Q: What does PET-OMAD-S (machine-learned potential) give for CuNb3 [Pm-3n, no. 223] (remark: without LO-TO splitting)?
A: The highest zone-center phonon frequency is 213 cm⁻¹.

Task: estimate the DFT (PBEsol) result for Mg3BAsO3 [P63/mmc] (remark: doubtful).
Answer: mean electronic relative permittivity 8.768 and long-wavelength refractive index (mean over directions) 2.961

Task: estimate the HSE03+SOC result for NbRuIrCo [Pmmm].
Answer: density of states within about 0.2 eV of the Fermi level 0.519 states/eV per atom and mean Fermi velocity 5.353 10⁵ m/s

Q: What does HISS give for AlCd2 [Cmmm, no. 65]?
A: The lowest optical phonon at the zone centre (negative if imaginary) is 52.25 cm⁻¹.

Q: What does PET-MAD-S 1.6 (machine-learned potential) give for Zn2Be3SeTe4 [R3m, no. 160] (uniaxially strained by -1.5% along [11-20])?
A: The volume is 23.6 Å³ per atom.

Q: What does PBEsol on HSE06 bands + spin-orbit coupling give for GeSi3 [P-6m2, no. 187] (biaxial ε_∥ = -2%, (0001) plane)?
A: The electron mobility at 300 K (mean over directions) is 304.3 cm²/(V s), the electron mobility at 300 K (in the strained plane, on average) is 390.0 cm²/(V s), the electron mobility at 300 K (normal to the strained plane) is 132.8 cm²/(V s) and the hole mobility at 300 K (normal to the strained plane) is 1451 cm²/(V s).

Q: What does hybrid DFT (HSE06) give for Al4InN2P3 [R3m, no. 160] (+3% (10-10) biaxial strain, out-of-plane dimension fixed)?
A: The calculated band gap is 0.23 eV.

Q: What does DFT (r2SCAN) give for Cu2MgGeTe3Se [Cm, no. 8]?
A: The lowest optical phonon at the zone centre (negative if imaginary) is 51.52 cm⁻¹.

Q: What does DFT (r2SCAN) give for Ga2MgSe2Te2 [P1, no. 1]?
A: The formation energy is -0.76 eV per atom.

Task: estimate the DFT (PBEsol) result for PbSrTeO6 [P312, no. 149].
Answer: mean electron effective mass 0.41 electron masses

Q: What does hybrid DFT (HSE06) give for Cu5RhPt2 [I4/mmm, no. 139]?
A: The density of states within about 0.2 eV of the Fermi level is 0.543 states/eV per atom.

Task: estimate the DD-r2SCANH+SOC result for InKFr2H2F4 [I4/mmm, no. 139] (at the lattice parameters of Fr2KBiH2F4).
Answer: calculated band gap 8.30 eV

Q: What does DFT (PBEsol) give for Mg4HgS2Se3 [R3m] (+1.2% shear strain between [11-20] and [0001]) (remark: without LO-TO splitting)?
A: The highest zone-center phonon frequency is 376 cm⁻¹.

Task: estimate the N12-SX result for HP1-silicon disulfide (uniaxially strained by +0.8% along [010]).
Answer: calculated band gap 4.37 eV

Task: estimate the DFT (r2SCAN) result for Zn3MnTe4 [P-42m, no. 111] (biaxial ε_∥ = -1.6%, (110) plane).
Answer: net magnetic moment 0.00 μB per atom

Q: What does vdW-DF3-opt2 give for Zn2KRbSb2 [P-3m1, no. 164]?
A: The formation energy is -0.41 eV per atom.

Task: estimate the DFT (PBEsol) result for HgPbS [P3m1].
Answer: bulk modulus 27 GPa

Q: What does PBEsol+DMFT give for AgCuAsO4 [I-4] (+1.5% shear strain between [100] and [001])?
A: The calculated band gap is 2.21 eV.

Q: What does DFT (r2SCAN) give for Ni4Sr3BaSi4 [I4mm, no. 107] (P = 1 GPa) (remark: without LO-TO splitting)?
A: The highest zone-center phonon frequency is 364 cm⁻¹.

Task: estimate the PET-OMat-S (machine-learned potential) result for CoAl2 [P-62m].
Answer: volume 13.1 Å³ per atom

Task: estimate the hybrid DFT (HSE06) result for CaPdGa2Ge [I4mm].
Answer: formation energy -0.68 eV per atom

Q: What does PET-OMat-S (machine-learned potential) give for Zn2SrP2 [I4/mmm, no. 139]?
A: The formation energy is -0.63 eV per atom.

Q: What does DFT (PBEsol) give for BiGaCdTe [R3m, no. 160] (remark: metallic, and in good metals electrons carry most of the heat; the lattice part leaves out scattering by electrons, so may be too high)?
A: The lowest optical phonon at the zone centre (negative if imaginary) is 28.22 cm⁻¹, the mean lattice thermal conductivity at 300 K is 5.866 W/(m K), the lattice thermal conductivity across the c axis at 300 K is 5.853 W/(m K), the lattice thermal conductivity along the c axis at 300 K is 5.891 W/(m K) and the mean lattice thermal conductivity at 300 K with a single isotope of each element is 5.942 W/(m K).

Q: What does LAK give for Al2PdIr2FeTi2 [P-4m2, no. 115] (biaxial ε_∥ = +1%, (001) plane)?
A: The density of states within about 0.2 eV of the Fermi level is 0.430 states/eV per atom, the spin polarisation near the Fermi level is 17.26 % and the largest spin moment on one atom is 1.948 μB.

Q: What does DFT (r2SCAN) give for NiSi [P213] (on the lattice of NiGe) (remark: doubtful: the average over energy may be far from the value at the Fermi level itself, and can even change the other way)?
A: The density of states within about 0.2 eV of the Fermi level is 0.368 states/eV per atom.

Q: What does TM give for Hg5SeTe4 [I-4]?
A: The volume is 33.6 Å³ per atom.

Task: estimate the DFT (r2SCAN) result for AgSrF4 [I4/mcm, no. 140] (at the lattice parameters of CaAgF4).
Answer: lowest optical phonon at the zone centre (negative if imaginary) 73.85 cm⁻¹

Q: What does r2SCAN+SOC give for L12 PtFe3 [Pm-3m, no. 221]?
A: The net magnetic moment is 2.33 μB per atom.
In experiments on it, the saturation moment per atom is 2.2 μB (Cu3Au (L1_2) type, ordered, extrapolated to 0 K, magnetization).

Task: estimate the HISS+SOC result for NiB4 [R-3m, no. 166].
Answer: density of states within about 0.2 eV of the Fermi level 0.091 states/eV per atom

Q: What does r2SCAN+rVV10 give for SrSnN [P4/nmm]?
A: The density of states within about 0.2 eV of the Fermi level is 0.181 states/eV per atom.

Q: What does DFT (r2SCAN) give for LiKO [Cmce, no. 64] (applied [100]–[010] shear of +1.5%) (remark: without LO-TO splitting)?
A: The highest zone-center phonon frequency is 677 cm⁻¹.

Q: What does DFT (PBEsol) give for TiCdCu2S4 [I-42m, no. 121]?
A: The bulk modulus is 83 GPa.